SnB4O7 in Pmn21 / r²SCAN / ideal switching field upper bound: 89.8 MV/cm